Computed values

NiRu [No. 123] by LDA => lowest Γ-point phonon frequency excluding acoustic modes (imaginary reported as negative) 183.5 cm⁻¹
GaBN2 [No. 160] by WC => lowest Γ-point phonon frequency excluding acoustic modes (imaginary reported as negative) 252.2 cm⁻¹